First-principles data

## MgO (space group Fm-3m), (001) surface, 12.6 Å film
PBE+D2 results
electron affinity: 1.54 eV
lab value: MgO (Fm-3m): electron affinity 0.85 eV